Crystal, Space group, System, Method, Theoretical bandgap energy [eV]
hexagonal AgBa₃N, No. 194, -, HSE06, 0.00
trigonal ordered Hf₀.₅Ti₀.₅S₂, No. 164, +1.2% [0001] uniaxial strain, HSE03, 0.77
rhombohedral ordered Sn₀.₂₅Si₀.₇₅, No. 160, using the GeSi₃ cell parameters, PBEsol, 0.00
monoclinic Br₂MoO₂, No. 9, +3% [001]/[010] shear strain, r2SCAN, 1.29